Simulation summary

* LiTlHPO3 (C2): r2SCAN+rVV10 hole density of states mass 6.8 m_e, effective density of valence states at 300 K 4.4e+20 per cm³, distance to the next valence band 0.11 eV
* AgInZrBr6 (P-31c): r2SCAN+rVV10 quadrupole coupling size (Br) 91.3 MHz, highest NQR line (Br) 51.2 MHz